Q: What does MACE-MPA-0 (machine-learned potential) give for CuCd2GaS4 in I-42m?
A: The volume per atom is 22.6 Å3/atom.